CH<sub>3</sub>CH<sub>2</sub>OH* → CH<sub>3</sub>CHOH* + H* on acac-precovered Ru(0001) (2.5 acac/nm²), 1.59 nm² cell, acac: acetylacetonate
functional: rev-vdW-DF2
remark: this method missed its lab check on clean surfaces' barriers
activation barrier from the adsorbed reactant: 0.89 eV
reverse activation barrier from the separately adsorbed products: 0.83 eV